Y2Mg6Zr (space group P6/mmm) was studied in r²SCAN, where its interband ε$_{2}$ at 3 eV equals 7.0 and its interband ε$_{2}$ at 5 eV equals 6.7.